Compound & Space group & System & Method & Burgers vector magnitude of the slip [Å] \\
\hline
TiSi2 (titanium disilicide) & P6222 & 1/3[11-20](0001) slip, cut between adjacent atomic planes with a spacing of 2.19 Å & DFT-r2SCAN & 4.706 \\
BeTe (beryllium telluride) & F-43m & 1/6[11-2](111) slip, glide set, on the plane adjacent to a pre-existing intrinsic stacking fault, as in twinning & DFT-r2SCAN & 2.310 \\
TiC (titanium(IV) carbide) & Fm-3m & 1/2[1-10](110) slip, εxx = εyy = +2%, with x and y in the plane & DFT-r2SCAN & 3.121 \\
BAs (boron monoarsenide) & F-43m & 1/6[11-2](111) slip, glide set, on the plane adjacent to a pre-existing intrinsic stacking fault, as in twinning & DFT-r2SCAN & 1.953 \\
CaF2 (calcium difluoride) & Fm-3m & 1/2[1-10](111) slip, cut between adjacent atomic planes with a spacing of 1.57 Å & DFT-r2SCAN & 3.846 \\
Cu (copper) & Fm-3m & 1/2[1-10](111) slip & DFT-r2SCAN & 2.528 \\
TaSi2 (tantalum disilicide) & P6222 & [0001](01-10) slip, cut between adjacent atomic planes with a spacing of 0.66 Å & DFT-r2SCAN & 6.558 \\
AlN & P63mc & slip by 1/3[1-100] on (0001), in the glide set, with 10×10²⁰ free holes per cm³ & DFT-r2SCAN & 1.794 \\
Ru (elemental ruthenium) & Fm-3m & 1/6[11-2](111) slip, ε∥ = −2% (biaxial, in-plane, tension positive) & DFT-r2SCAN & 1.515 \\
SiC & P63mc & slip by 1/3[-1-123] on (11-22), between atomic planes 0.99 Å apart & DFT-r2SCAN & 5.911 \\
AuSn & P63/mmc & slip by 1/3[2-1-10] on (01-11), between atomic planes 1.30 Å apart & DFT-r2SCAN & 4.354 \\
PdSi & Pnma & slip by [001] on (010), between atomic planes 1.72 Å apart, axes b < a < c & DFT-r2SCAN & 6.138 \\
GaN & P63mc & slip by 1/3[1-100] on (0001), in the glide set, with 10×10²⁰ free electrons per cm³ & DFT-r2SCAN & 1.838 \\
Al (aluminium) & Fm-3m & 1/2[1-10](110) slip & DFT-r2SCAN & 2.825 \\
Y (yttrium) & P63/mmc & 1/3[-12-10](10-11) slip & DFT-r2SCAN & 3.682 \\
CoSi (cobalt monosilicide) & P213 & [100](001) slip, cut between adjacent atomic planes with a spacing of 1.28 Å & DFT-r2SCAN & 4.383 \\
C (carbon) & Fd-3m & 1/6[11-2](111) slip, glide set, 3% compressive strain normal to the slip plane, including the work done against the constant normal stress & DFT-r2SCAN & 1.453 \\
AlSb (aluminium antimonide) & F-43m & 1/2[1-10](111) slip, shuffle-type slip, 10×10²⁰ e⁻/cm³ of free carriers & DFT-r2SCAN & 4.368 \\
MoSi2 & I4/mmm & slip by 1/2[1-11] on (110), between atomic planes 2.26 Å apart & DFT-r2SCAN & 4.518 \\
NiSi2 (nickel disilicide) & Fm-3m & [100](001) slip, interlayer gap 1.39 Å at the cut, pre-stretched by 3% along the slip-plane normal, stress held constant and its work counted & DFT-r2SCAN & 5.386 \\
Ge (germanium) & P63/mmc & 1/3[-1-123](11-22) slip, cut between adjacent atomic planes with a spacing of 1.28 Å & DFT-r2SCAN & 7.720 \\
HfSi2 (hafnium disilicide) & Cmcm & [100](010) slip, glide-plane interlayer distance 1.55 Å, c the shortest and b the longest cell axis & DFT-r2SCAN & 3.657 \\
Ni3Si (trinickel silicide) & Pm-3m & 1/2[110](001) slip, cut between adjacent atomic planes with a spacing of 1.73 Å & DFT-r2SCAN & 2.450 \\
BN (boron nitride) & F-43m & 1/6[11-2](111) slip, glide-type plane, not shuffle & DFT-r2SCAN & 1.474 \\